DFT results

1. Cd2MoWO8 in I-4: r2SCAN E_form -2.00 eV atom⁻¹
2. Ag2FeCuSb2O8 in P-4: r2SCAN E_form -0.90 eV atom⁻¹
3. Nb2SSeTe2 in P3m1, P3m1 order with 4% unlike pairs: vdW-DF3-opt1 (remark: doubtful: it includes the strain energy of another functional's geometry) E_form -0.71 eV atom⁻¹
4. Li2CdTe2 in P21/m: LDA (remark: doubtful: it includes the strain energy of another functional's geometry) E_form -0.61 eV atom⁻¹
5. BaSrHgP2 in Cmc21: SevenNet-l3i5 (machine-learned potential) E_form -0.87 eV atom⁻¹
6. Ge4SSe2Te in P4mm: PET-MAD-S 1.6 (machine-learned potential) E_form -0.10 eV atom⁻¹
7. RhCo4Ga5 in P4/mmm: HSE06 (remark: doubtful: it includes the strain energy of another functional's geometry) E_form -0.31 eV atom⁻¹
8. TaVAl6 in Cmmm: PBEsol E_form -0.30 eV atom⁻¹